Task: estimate the r²SCAN result for Sc2In3Ga3 [Pmmm].
Answer: mean Bader atomic volume of scandium 12.3 Å3, mean Bader atomic volume of indium 23.5 Å3 and mean Bader atomic volume of gallium 21.3 Å3

Task: estimate the r²SCAN+U result for VCoMg14O16 [P4/mmm, no. 123].
Answer: magnetization M 0.00 μB per atom

Q: What does r²SCAN give for AuBiO2 [C2/m, no. 12]?
A: The bulk modulus is 59 GPa.

Task: estimate the r²SCAN result for AlPt6Ni5 [C2/m, no. 12].
Answer: magnetization M 0.50 μB per atom

Q: What does r²SCAN+rVV10 give for PmCeRb2S4 [P2/m, no. 10]?
A: The shortest Pm–S distance is 2.84 angstrom, the shortest Ce–S distance is 2.87 angstrom and the shortest Rb–S distance is 3.32 angstrom.

Task: estimate the r²SCAN + spin-orbit coupling result for IrP2 [P2_1/c, no. 14].
Answer: SOC-induced valence-band spin splitting 0.00 meV, valence-band spin-splitting constant 0.00 eV Å, CB spin splitting 0.00 meV and spin-splitting coefficient α for conduction electrons 0.00 eV Å

Task: estimate the r²SCAN result for Sc3Ga5O12 [Ia-3d].
Answer: occupation n_2p per O atom 5.0 and oxygen 2p band centre (filled states only, valence band top at zero) -2.08 eV

Q: What does r²SCAN give for Al3AgTl2F12 [R-3m, no. 166]?
A: The main component Vzz of the EFG tensor at Tl is -9.41 ×10²¹ V/m², the EFG asymmetry (Tl) is 0.00, the main component Vzz of the EFG tensor at Ag is 5.03 ×10²¹ V/m², the EFG asymmetry (Ag) is 0.00, the main component Vzz of the EFG tensor at Al is -2.21 ×10²¹ V/m² and the EFG asymmetry (Al) is 0.11.

Q: What does r²SCAN+rVV10 give for double perovskite DyNaCs2Br6?
A: The mean atomic volume is 35.1 A^3/atom.

Task: estimate the r²SCAN+U+rVV10 result for InMnPbBr5 [C2/c, no. 15].
Answer: conduction-band effective mass 0.93 m₀

Q: What does r²SCAN+rVV10 shifted to the HSE06 gap give for ordered FrBr0.25Cl0.75 [Cmmm, no. 65]?
A: The optical absorption edge at 1 μm⁻¹ (direct transitions only) is 5.49 eV, the theoretical absorption onset energy minus bandgap is 0.21 eV, the optical absorption edge at 10 μm⁻¹ (direct transitions only) is 6.28 eV, the optical absorption coefficient for vertical transitions at a wavelength of 589 nm is 0.00 per μm and the maximum theoretical PV efficiency for a 0.5-micrometer-thick absorber (direct absorption only) is 0.0 %.

Task: estimate the HSE06 result for KBa4(BO3)3 [Ama2].
Answer: theoretical minimum direct band gap 5.47 eV and theoretical energy gap including spin-orbit interaction 5.47 eV

Task: estimate the r²SCAN result for Al3ZnAg2 [P4/mmm, no. 123].
Answer: E_form 0.04 eV/atom

Q: What does r²SCAN+U+rVV10 give for CoYCsBr6 [C2, no. 5]?
A: The mean atomic volume is 37.6 A^3/atom.

Q: What does r²SCAN+rVV10 give for C12H24B2F8Na5NdO21 [R32, no. 155] (remark: 4f levels left out)?
A: The hull distance is 119 meV atom⁻¹ and the density is 2.17 g cm⁻³.

Q: What does r²SCAN give for ScY3Sb2 [Ibam, no. 72]?
A: The average spin moment per Sc atom including induced moments is 0.55 μB.

Q: What does r²SCAN give for Zn3CrZr4 [P4/mmm, no. 123]?
A: The stiffness coefficient c11 is 148 GPa, the stiffness coefficient c12 is 88.8 GPa, the stiffness coefficient c13 is 89.8 GPa, the stiffness coefficient c33 is 136 GPa, the stiffness coefficient c44 is 72.1 GPa and the stiffness coefficient c66 is 66.3 GPa.

Task: estimate the r²SCAN+rVV10 result for AgTl2SbBr6 [P2_1/c, no. 14].
Answer: shortest Ag–Br distance 2.80 angstrom, shortest Sb–Br distance 2.80 angstrom and shortest Tl–Br distance 3.30 angstrom

Q: What does r²SCAN+U shifted to the HSE06 gap give for MnRbO2 [P-1, no. 2]?
A: The refractive index in the long-wavelength limit is 1.85, the clamped-ion dielectric permittivity ε(∞) is 3.42, the index of refraction n for 589 nm light is 1.90, the zero-frequency electronic birefringence Δn(0) is 0.274, the optical birefringence at 589 nm is 0.315 and the Abbe number (νd) is 22.

Q: What does r²SCAN+rVV10 shifted to the HSE06 gap give for Ac2PmCs3Se6 [C2/m, no. 12]?
A: The refractive index in the long-wavelength limit is 2.20, the clamped-ion dielectric permittivity ε(∞) is 4.83, the index of refraction n for 589 nm light is 2.32, the zero-frequency electronic birefringence Δn(0) is 0.075, the optical birefringence at 589 nm is 0.102 and the Abbe number (νd) is 12.

Q: What does r²SCAN give for U3Cu2S7 [P6_3, no. 173]?
A: The U-site μ_spin magnitude (incl. SOC) is 1.80 μB and the net spin moment with SOC is 5.65 μB per formula unit.

Task: estimate the r²SCAN result for InZn4Ag [F-43m, no. 216].
Answer: ħω_p (intraband, unscreened) 6.96 eV, lowest plasmon frequency 11.22 eV, plasmonic figure of merit −ε′/ε″ at 633 nm 1.5, solar absorptivity of the opaque material 15 %, luminous transmittance T_lum for a 10 nm thin film 13 % and mean imaginary part of the interband dielectric function from 800 to 2500 nm 104

Q: What does r²SCAN give for NbTa2In2Se6 [R32, no. 155]?
A: The mean Bader atomic volume of indium is 31.0 Å3, the mean Bader atomic volume of tantalum is 14.6 Å3, the mean Bader atomic volume of niobium is 14.4 Å3 and the mean Bader atomic volume of selenium is 26.9 Å3.

Task: estimate the r²SCAN+rVV10 shifted to the HSE06 gap result for C14H26N2O10 [P1, no. 1].
Answer: optical absorption edge at 1 μm⁻¹ (direct transitions only) 6.64 eV, theoretical absorption onset energy minus bandgap 0.15 eV, optical absorption edge at 10 μm⁻¹ (direct transitions only) 7.68 eV, optical absorption coefficient for vertical transitions at a wavelength of 589 nm 0.00 per μm and maximum theoretical PV efficiency for a 0.5-micrometer-thick absorber (direct absorption only) 0.0 %